Calculated properties

When the reaction O-W(NtBu)2(NMe2)* + NH3 → O-W(NtBu)(NH2)(NHtBu)(NMe2)* (addition across a double bond; following O-H* + W(NtBu)2(NMe2)2 → O-W(NtBu)2(NMe2)* + HNMe2; the grafted W is bonded to one O of the surface) on α-cristobalite SiO2(101) with 4.9 single silanols per nm² (1.63 nm² cell) is calculated with RPBE//r2SCAN+rVV10 (remark: not checked against measurements), the transition-state energy (relative to the separated reactants) is 1.48 eV, the reverse barrier is 0.56 eV and the overall barrier (largest rise from any state to a later one) is 1.48 eV.

We ran r2SCAN on r2SCAN+rVV10 geometries on the reaction Si-O + H2S → Si-SH + H-O of one molecule with one Si-O bond in OSG network (SiCOH) of composition Si32C16O48H32 whose bridging units are 25% CH2 (on average for 3 bonds taken as representative) (remark: barely checked against measurements; the glass is a bond-switching model; probably about 0.2 eV too low, to judge by coupled cluster on molecules; at some sites the attacked bond doesn't fully break) and found that its transition-state energy (relative to the free gas and the empty glass) is 2.57 eV and its activation barrier (from the molecule's lowest state beside the bond) is 2.52 eV.

When the etch step (*Si)2(*SiCl)SiCl + Cl(g) → (*Si)2SiCl2 + *SiCl• (Cl• breaking the Si-Si dimer bond; biaxially strained by -2%) on Si(100)-(2×1):Cl with one Cl on each dimer atom (1.14 nm^2 surface supercell) is calculated with HSE06-D3(BJ)//r2SCAN+rVV10 with a ωB97M-V cluster correction (remark: r2SCAN+rVV10 missed its lab check on barriers; a barrierless path may exist; semilocal DFT tends to lower or remove radicals' barriers; the saddle may be that of another motion; without the halogen atom's spin-orbit coupling), the transition-state energy (relative to the separated reactants) is -0.05 eV.

When the reaction Si-O + NH3 → Si-NH2 + H-O of one molecule with one Si-O bond in Hf2Si2O5N2 with an amorphous structure (minimum encountered when sampling such bonds) is calculated with r2SCAN+rVV10 (remark: barely checked against measurements; a learned potential made the glass; probably about 0.2 eV too low, to judge by coupled cluster on molecules; the search is unsure in glasses with a metal), the transition-state energy (relative to the free gas and the empty glass) is 0.43 eV.

When the etch step (*N)3Si(NH2) + HF(g) + H2O(g) → (*N)3SiF + H2O(g) + NH3(g) (HF replacing NH2, with H2O as the proton's relay) on β-Si3N4(10-10) with surface group densities of 4.5 nm⁻² for NH2 and 4.5 nm⁻² for NH (supercell cross-section 1.32 nm²) is calculated with HSE06-D3(BJ)//r2SCAN+rVV10 with a CCSD(T) cluster correction (remark: r2SCAN+rVV10 missed its lab check on barriers), the transition-state energy (relative to the separated reactants) is -0.66 eV and the reverse barrier (from the adsorbed products) is 1.25 eV.

We ran r2SCAN+rVV10 on the reaction Ge-Ge + HF → Ge-F + H-Ge of one molecule with one Ge-Ge bond in GeSe with an amorphous structure (for one 2.55 Å bond taken as typical, between an attacked Ge with 2 Se and 2 Ge nearest neighbours and a leaving Ge with 3 Se and 1 Ge at 105°, 115° and 132° to the bond) (remark: barely checked against measurements; a learned potential made the glass; probably about 0.2 eV too low, to judge by coupled cluster on molecules) and found that its transition-state energy (relative to the free gas and the empty glass) is 1.24 eV and its activation barrier (from the molecule's lowest state beside the bond) is 0.99 eV.

We ran rev-vdW-DF2 on r2SCAN+rVV10 geometries on the reaction Ge-Se + NH3 → Ge-NH2 + H-Se of one molecule with one Ge-Se bond in GeSe2 with an amorphous structure (one scissile bond of 2.4 Å selected for a low-lying transition state, with 4 Se around the target Ge and 2 Ge around the leaving Se, whose other bond is at 79° to it) (remark: barely checked against measurements; a learned potential made the glass; probably about 0.2 eV too low, to judge by coupled cluster on molecules; a higher saddle may lie on the way) and found that its transition-state energy (relative to the free gas and the empty glass) is 0.30 eV and its activation barrier (from the molecule's lowest state beside the bond) is 0.82 eV.

When the reaction Al-O + HCl → Al-Cl + H-O of one molecule with one Al-O bond in Al2SiO5 with an amorphous structure (at one representative 1.75 Å Al–O bond, attacked Al coordinated by 4 O, leaving O by 1 Si and 2 Al at 116° and 150° to that bond) is calculated with r2SCAN+rVV10 (remark: barely checked against measurements; a learned potential made the glass; probably about 0.2 eV too low, to judge by coupled cluster on molecules; the search is unsure in glasses with a metal; the attacked bond doesn't fully break; a higher saddle may lie on the way), the transition-state energy (relative to the free gas and the empty glass) is 4.11 eV and the activation barrier (from the molecule's lowest state beside the bond) is 0.55 eV.

When the reaction Si-O + H2S → Si-SH + H-O of one molecule with one Si-O bond in P-doped amorphous SiO2 (PSG) with eight Si atoms for every P atom (simulation cell Si32P4O74) (scission of a representative 1.62 Å bond, with 4 O around the attacked silicon and 2 Si subtending 148° at the leaving oxygen) is calculated with PBE0-D3(BJ) on r2SCAN+rVV10 geometries (remark: barely checked against measurements; the glass is a bond-switching model; probably about 0.2 eV too low, to judge by coupled cluster on molecules), the transition-state energy (relative to the free gas and the empty glass) is 2.29 eV and the activation barrier (from the molecule's lowest state beside the bond) is 1.53 eV.

When the reaction Si-O + CH3OH → Si-OCH3 + H-O of one molecule with one Si-O bond in borophosphosilicate glass with three B and two P to 14 Si (modelled as Si28B6P4O75) (at one 1.64 Å bond picked for a low product, with the attacked Si bonded to 4 O, and the leaving O to 1 P and 1 Si at an angle of 137° to the bond) is calculated with PBE0-D3(BJ) on r2SCAN+rVV10 geometries (remark: barely checked against measurements; the glass is a bond-switching model; probably about 0.2 eV too low, to judge by coupled cluster on molecules), the transition-state energy (relative to the free gas and the empty glass) is 0.80 eV and the activation barrier (from the molecule's lowest state beside the bond) is 1.34 eV.